{"compound": "HfO2 (amorphous, 6.7 surface F per nm²)", "system": "intact adsorbed HCl, at a coverage of 0.84/nm²", "method": "r²SCAN on r²SCAN+rVV10 geometries", "remark": "one small patch, and a learned potential made the glass; the surface is metastable, as it has a lower form; at best metastable, as a reacted form is lower", "vacuum level with the adsorbate relative to that of the adsorbate-free surface [eV]": -0.30}